First-principles data

WIrO5 (Amm2) (+1.6% biaxial strain in the (001) plane) was studied in r2SCAN, where its average DOS within approximately ±0.2 eV of the Fermi level equals 0.263 states/eV per atom, its strain energy equals 11.84 meV per atom and its average in-plane normal stress (+ tensile, − compressive) equals 9.053 GPa.